DFT results

| formula | space group | functional | average DOS within approximately ±0.2 eV of the Fermi level [states/eV per atom] |
|---|---|---|---|
| Li2Ni3As | R-3m | PBEsol | 0.524 |
| Zr6NiGe2 | P-62m | r2SCAN | 1.033 |